Within r2SCAN meta-GGA, Pt3Co7Fe2 (space group Cm) (remark: doubtful: it relaxed to a cell whose proportions differ from the given one's by over 8%) is found to have a density of states within about 0.4 eV of the Fermi level of 0.699 states/eV per atom, a spin polarisation near the Fermi level of -62.65 % and a largest spin moment on one atom of 3.165 μB.
Within GGA-PBEsol, SnK2BrI3 (space group I4mm) is found to have a mean electron mass of 0.14 m_e.
MgGeH6 (space group R-3) was studied in HSE06 hybrid DFT (remark: doubtful: it includes the strain energy of another functional's geometry), where its energy of formation equals 0.20 eV/atom.
Within MACE-MPA-0 (machine-learned potential), Hf2Si3C5 (space group I-4m2) is found to have an elastic constant C44 of 37.05 GPa, a Poisson's ratio (Hill average) of 0.381, a longitudinal speed of sound in a polycrystal of 6.000 km/s, a transverse speed of sound in a polycrystal of 2.634 km/s and an elastic Debye temperature of 381.4 K.
InRuMg (space group Amm2) (biaxially strained by -3.6% in the (001) plane) was studied in HSE06 hybrid DFT (remark: doubtful: the average over energy may be far from the value at the Fermi level itself, and can even change the other way), where its density of states within about 0.2 eV of the Fermi level equals 0.278 states/eV per atom.
Within r2SCAN meta-GGA, Cu2Fe3Co3 (space group Cmmm) is found to have a density of states within about 0.2 eV of the Fermi level of 0.567 states/eV per atom, a spin polarisation near the Fermi level of -57.50 % and a largest spin moment on one atom of 2.976 μB.
Zr4N5 (space group I4/m) (biaxially strained by +0.8% in the (001) plane) was studied in MS0, where its density of states within about 0.2 eV of the Fermi level equals 0.198 states/eV per atom.
SrPbSn2O6 (space group I-42m) (-1.5% biaxial strain in the (100) plane) was studied in DFT-LDA, where its mean electron mass equals 0.42 m_e.
Within HISS, C10F8 (space group P2_1/c) (+2.4% [010] uniaxial strain) is found to have a calculated band gap of 4.31 eV.
PbRbGeO3F (space group P-6m2) (using the CsPbGeO3F cell parameters) was studied in WC, where its calculated smallest direct gap equals 3.130 eV.
Within HISS, InMg6Ba2 (space group P-3m1) is found to have a volume of 30.7 Å³/atom.
PbGe3Se2Te2 (space group Fmm2) (using the Sn3PbSe2Te2 cell parameters) was studied in HISS (remark: doubtful), where its mean electron mass equals 0.44 m_e.
Within GGA-PBEsol, Ag4AuSc5 (space group P4/mmm) (remark: without LO-TO splitting) is found to have a top optical phonon of 235 cm-1.
SrPtBr6 (space group R-3) was studied in r2SCAN meta-GGA, where its hole mass (harmonic mean over directions) equals 1.952 m_e, its shear modulus (Hill average) equals 9.79 GPa, its Young's modulus (Hill average) equals 25.85 GPa, its elastic constant C11 equals 36.75 GPa and its elastic constant C12 equals 14.46 GPa.
Within DFT-LDA, YTiPt6 (space group P4/mmm) (+2.25% shear strain between [110] and [001]) is found to have a calculated band gap of 0.00 eV.
Within r²SCAN-L, C15H10Se2 (space group P-1) is found to have a calculated smallest direct gap of 1.100 eV.